Calculated properties

At the HSE06 level, Pb4Al2O7 (P-3) shows a calculated E_g^dir of 3.57 eV.

At the r²SCAN+rVV10 level, Na2PdPtIn (Cc) shows a G of 16 GPa and a Young's modulus E of 42 GPa.

According to r²SCAN+rVV10, a (001) slab of VO(AsO4) (vanadyl arsenate) (Pnma, #62) has a depth of the conduction band minimum below the vacuum level in semilocal DFT of 5.74 eV and a semilocal IP of 8.01 eV.

According to r2SCAN, the NdAcON (110) surface (P4/mmm, #123) has an E_surf of 0.75 J/m^2.

According to revTPSS, KMo5Se2S8 (P-1, #2) has a calculated bandgap of 0.00 eV.

According to r²SCAN+rVV10, the zinc-blende ZnPo (110) surface has an E_vac − E_VBM of 4.88 eV.

As measured, W5Si3 (I4/mcm) has a density of 14.4 g/cm³ (298 K). At the r2SCAN level, D8m pentatungsten trisilicide shows a calculated density of 14.58 g/cm3, a signed distance to the hull of all other phases (positive above) of 20 meV atom⁻¹, a cohesive energy of 6.89 eV per atom and a Fermi-level density of states of 0.46 per eV per atom.

According to r2SCAN, Ti4Ni2Pt3 (Cmmm, #65) has an average volume per atom of 14.4 Å³/atom.

According to r2SCAN, FeSiN2 (Pna2_1, #33) has a maximum on-site magnetic moment of 3.09 μ_B, a J_s of 0.00 T and a ferromagnetic stabilization energy relative to the lowest competing magnetic order of -73 meV per magnetic atom.

At the revTPSS level, NbZnGa2 (I4/mmm, #139) shows a calculated density of 8.08 g/cm3 and a Fermi-level density of states of 0.37 per eV per atom.

At the r2SCAN level, Zr3Ta8C7 (R-3m, #166) (without spin polarization) shows an average volume per atom of 13.7 Å³/atom.

According to r²SCAN+rVV10, CsNaLiSb (P-3m1, #164) has an average volume per atom of 33.5 Å³/atom.

According to r²SCAN+rVV10, the FrIr2B2 (001) surface (I4/mmm, #139) has an E_surf of 0.40 J/m^2.

According to r²SCAN+U, GdCu3Al4O12 (Im-3, #204) has a calculated bandgap of 1.53 eV.

At the PBEsol level, TlZrF7 (P2_1/c, #14) shows a bulk modulus K of 49 GPa.

At the r²SCAN+rVV10 level, BaSrBiInSeS4 (Cmc2_1, #36) shows a total magnetic moment per atom of 0.00 Bohr magnetons per atom.